DFT results

compound & case & functional & remark & absolute IR intensity A per cell (E-field perpendicular to the surface) [km/mol] \\
\hline
α-cristobalite SiO2(101) with 4.9 single silanols per nm² & band of the symmetric Al-C stretch of CH3 bonded to Al (one mode per cell) at the reacting site after the step O-SiMe3* + AlMe3 → O-AlMe2* + SiMe4 (earlier: SiMe3(NMe2) binds at O-H and loses NMe2 as HNMe2), 1.6 nm² cell & GGA-PBEsol & not checked against measurements; the product may have lower forms; less sure, as it couples to atoms that were held & 6.9 \\
Si(100)-(2×1), with one H on each dimer atom & band of the skeletal bend at CH bonded to two C and Ru (mixed with the skeletal bend at Ru bonded to five C and two Si; bend of CH bonded to two C and Ru; the higher in wavenumber of 2 such; one mode per cell) at the reacting site after the step Si-H* + Ru(EtCp)(dmpd) → Si-Ru(EtCp)* + Hdmpd (dmpd = 2,4-dimethylpentadienyl), 1.2 nm² cell & r2SCAN+rVV10 & not checked against measurements; the product may have lower forms & 0.1 \\